[r2SCAN with HSE06's shift] Al₀.₅₄B₀.₄₆O₁.₂₆₅N₀.₁₅₆ glass (remark: a learned potential made the glass): calculated Tauc bandgap Eg = 5.69 eV, refractive index n at λ = 633 nm = 1.647
[r2SCAN with HSE06's shift] (TiO₂)₀.₄₅(TeO₂)₀.₅₅ glass (remark: a learned potential made the glass): calculated Tauc bandgap Eg = 3.57 eV, refractive index n at λ = 633 nm = 2.280